{"compound": "Al1 La2 Mn1 Se6", "space_group": "Fm-3m", "method": "revTPSS", "computed band gap [eV]": 0.00}
{"compound": "Fe5In", "space_group": "P-3m1", "method": "MS-PBEl", "volume [Å³/atom]": 13.0}
{"compound": "C8H9ClN2O3", "space_group": "P-1", "method": "HSE06+D3", "density [g/cm³]": 1.522, "mean distance to the nearest neighbour [Å]": 1.145, "lattice constant a [Å]": 7.708, "lattice constant b [Å]": 8.040, "lattice constant c [Å]": 9.098, "mean distance from the Cl site to its first shell of neighbours [Å]": 1.703}
{"compound": "Fe4 Ni1 Pd2 Rh1", "space_group": "P4/mmm", "method": "PBEsol", "density [g/cm³]": 9.926, "mean distance to the nearest neighbour [Å]": 2.584, "lattice constant a [Å]": 5.245, "lattice constant c [Å]": 3.635, "mean distance from the Rh site to its 12 nearest neighbours [Å]": 2.623}
{"compound": "Zr6CrSb2", "space_group": "P-62m", "method": "r2SCAN", "density of states within about 0.2 eV of the Fermi level [states/eV per atom]": 0.850}
{"compound": "MnS6F2", "space_group": "C2/m", "system": "-3.6% biaxial strain in the (010) plane, other dimensions held", "method": "rev-vdW-DF2", "largest spin moment on one atom [μB]": 4.420, "energy relative to the unstrained cell [meV/atom]": 18.09, "mean in-plane stress, positive in tension [GPa]": -4.391}
{"compound": "Hf1 S3 Se5 Sn3", "space_group": "P3m1", "method": "r²SCAN+rVV10", "hole mass (harmonic mean over directions) [m_e]": 0.626}
{"compound": "Cu1 S6 Y3", "space_group": "P-1", "method": "MACE-MPA-0 (machine-learned potential)", "lowest optical phonon at the zone centre (negative if imaginary) [cm⁻¹]": 51.71}